Crystal & Space group & Theory & Remark & Calculated band gap E$_{g}$ [eV] & expt. \\
\hline
Rb2SmYSe4 & P2/m & HSE06 & 4f levels left out & 2.70 & - \\
Ba$_{2}$LaBiO$_{6}$ & C2/m & GW (G0W0 from r2SCAN) & - & 3.90 & optical gap 1.77 eV (monoclinic double perovskite, powder, diffuse reflectance) \\
Pb$_{2}$CoPuO$_{8}$ & P2/m & r2SCAN & - & 0.71 & - \\
cesium rubidium potassium bromide Cs₄RbK₃Br₈ & R3̄m, No. 166 & HSE06 & - & 5.53 & - \\
CePtSnH2 & P63/mmc & r2SCAN & - & 0.00 & - \\
Sr$_{5}$Ag$_{2}$O$_{8}$ & I4/mmm & HSE06 & - & 2.32 & - \\
LaYCo$_{4}$ & Pmmm & r2SCAN & - & 0.00 & - \\
PbMgGe$_{2}$Cl$_{8}$ & P$\bar{1}$ & HSE06 & - & 4.29 & - \\
NaMgGa(SO$_{4}$)$_{3}$ & R3c & HSE06 & - & 5.86 & - \\
K2GeF6 & P63mc & HSE06 & - & 8.79 & - \\
pyrochlore Sm$_{2}$Sn$_{2}$O$_{7}$ & - & HSE06 & 4f levels left out & 4.51 & - \\
Ac$_{2}$NiRhO$_{6}$ & P2$_{1}$/c & HSE06 & - & 1.58 & - \\
CaYb(CN2)Cl2 & Cm & HSE06 & - & 3.20 & - \\
Zr4Os2N & Fd-3m & r2SCAN & - & 0.00 & - \\
La$_{2}$Ir$_{3}$PdAl$_{4}$ & P$\bar{4}$m2 & r2SCAN & - & 0.00 & - \\
Al8C3N4 & R-3m & HSE06 & - & 0.00 & - \\